DFT results

- methylated amorphous SiO2 (a model of SiOCH), with 2.8 Si-CH3 and 1.4 OH per nm², reaction O-H* + Ru(C6H6)(chd) → O-Ru(chd)(C6H6·H)* (Ru(C6H6)(chd) = (benzene)(1,3-cyclohexadiene)ruthenium), 1.45 nm² cell: HSE06-D3(BJ)//r2SCAN+rVV10 (remark: r2SCAN+rVV10 missed its lab check on barriers; a higher saddle may lie on the way; a lower path may exist; one patch of a glass that a learned potential made; the slab may have a lower form) transition-state energy relative to the adsorbed state 1.75 eV, saddle-point energy relative to the isolated reactants 0.85 eV
- gaseous BMe3(NMe3), name: trimethyl(trimethylamine)boron: binary-encounter-Bethe (BEB) theory on Hartree-Fock orbitals with an ωB97M-V threshold (remark: not checked against measurements) peak total electron-impact ionisation cross-section 21.8 Å², peak position of the electron-impact ionization cross section 74 eV
- 2H-tungsten disulphide, argon at an interstitial site (Ar_{i}), with the pure elements as reservoirs: HSE06 (remark: a lower state may be missing; not checked against measurements) E_form (EF at midgap) 4.16 eV, most stable charge state with the Fermi level at midgap 0.00 e, formation energy at the VBM for charge state 0 4.16 eV
- H interstitial defect in amorphous InGaZnO4, cooling rate = 270 K/ps: HSE06 (relaxed in HSE06) (remark: a learned potential made the glass; not checked against measurements; only 14 of 32 sites gave a value; in r2SCAN it would probably ionise first at some sites; a larger cell would probably lower r2SCAN's barrier at some sites) std. dev. over sites of the lowest single-hop barrier, H from metal to hydroxyl, charge -1 0.45 eV
- oxygen vacancy near the a-SiO2/a-InGaZnO4 interface (model 2), 0.5 Å into the amorphous SiO2 from interface 2, at a site bonded to 1 Si + 2 Zn: HSE06 (remark: one site in one model; this method missed its lab check) isotropic Si-29 hyperfine coupling constant of the atom with the largest spin density, charge state +1 -933.3 MHz
- cubic ruthenium aluminide (RuAl) [Pm-3m, no. 221], (110) face: optB88-vdW//rev-vdW-DF2 (remark: not checked against measurements) surface energy γ 2.33 J/m2
- bond scission of adsorbed CH3C(CH)C(CH2)CH3 that gives CH3C(C)C(CH2)CH3* and H* on ruthenium (10-15): optB88-vdW//rev-vdW-DF2 (remark: the same calculation in rev-vdW-DF2 missed its lab check) barrier height from the adsorbed reactant to the transition state 0.23 eV
- amorphous HfO2 with 6.7 OH per nm², reaction C3H9OSi* + H2O → C3H10OSi + OH* at a full inhibitor layer of (dimethylamino)trimethylsilane (bound by SiMe3(NMe2) + H* → SiC3H9* + C2H7N; 2.5 per nm²), 1.19 nm² cell: rev-vdW-DF2//r2SCAN+rVV10 (remark: r2SCAN+rVV10 missed its lab check on layers' densities and losses; one patch of a glass that a learned potential made) transition-state energy relative to the adsorbed state 0.99 eV, saddle-point energy relative to the isolated reactants 0.14 eV, final-state energy with products adsorbed, relative to reactants at infinite separation -0.17 eV, reaction energy from the separated reactants to the separated products 0.45 eV, desorption energy E_des of the gas-phase product 0.62 eV